A sheet of V2Pt3Se5Te5 [Cm] (1 layer) was studied in HSE06+D3(BJ), where its calculated energy band gap equals 0.0 eV.

YSi3 [I4/mmm] was studied in HSE, where its electronic density of states near the Fermi level (within about 0.4 eV) equals 0.319 states/eV per atom.

Within MACE-MPA-0 (machine-learned potential), Nb2RuAl3 [P63/mmc] (remark: without LO-TO splitting) is found to have a highest optical phonon frequency at Γ of 424 cm⁻¹.

The (100) surface plane of monoclinic Sr2Ag2Ga [C2/c] (10.0-Å-thick slab) was studied in SOGGA, where its calculated energy band gap equals 0.0 eV.

tetragonal Ta2Co2AlSb [I-42d] was studied in HSEsol+SOC, where its calculated energy band gap equals 1.3 eV.

Within r²SCAN, monoclinic Fe2Pt4Ni3 [C2/m] is found to have an electronic density of states near the Fermi level (within about 0.2 eV) of 0.761 states/eV per atom, a near-E_F spin polarization of -63.69 % and a largest local spin magnetic moment μ_spin of 3.377 μB.

Within HSE, the (11-20) surface plane of rhombohedral Sc2AsS [R-3m] (7.5-Å-thick slab) is found to have an electron work function of 3.4 eV.

Within GGA-PBEsol, neutral copper on the palladium site (CuPd) (4-fold site) in rhombohedral Co3Pd2CuSe8 [R3m] (supercell of 28 atoms) is found to have an electronic density of states near the Fermi level (within about 0.4 eV) of 0.457 states/eV per atom.

A neutral vacancy on the mercury sublattice (VHg) in orthorhombic Ba2HgSb2 [Cmc21] (supercell of 30 atoms) was studied in HSE (remark: doubtful: the k-mesh, or the interpolation on it, may be too coarse), where its calculated widest gap in the density of states around E_F equals 0.552 eV.

Neutral interstitial scandium (Sc_i) in tetragonal Sc4BiSb2 [I-42d] (supercell of 28 atoms) was studied in r²SCAN, where its electronic density of states near the Fermi level (within about 0.4 eV) equals 0.952 states/eV per atom.

The (001) surface plane of tetragonal Pt2Cu [I4/mmm] (22.3-Å-thick slab) was studied in HSE, where its electronic density of states near the Fermi level (within about 0.2 eV) equals 0.740 states/eV per atom.

The (010) surface plane of orthorhombic AgAl3 [Pmmn] (6.0-Å-thick slab) was studied in EAM (force field), where its surface energy σ equals 1.0 J/m^2.